[r2SCAN+rVV10] clean (111) surface of platinum, surface Pt atom (bonded to H and 9 Pt; 0.2 Å above the adsorbate-free surface's top heavy atom) beside reacted HCl (split into Cl (on Pt) and H (on Pt)), coverage 0.94 per nm² (remark: other products may be lower): length of the Pt–H bond = 1.54 Å, shortest Pt-Pt bond distance = 2.70 Å, longest Pt–Pt bond length = 2.89 Å